First-principles data

When MgK<sub>2</sub>GeS<sub>4</sub> (space group I-42m) is calculated with PET-MAD-S 1.6 (machine-learned potential), the formation energy is -1.26 eV/atom.